Simulation summary

cubic SrZrO₃ (Pm3̄m, No. 221), external pressure of 20 GPa / HSE06@PBE / calculated band gap: 5.41 eV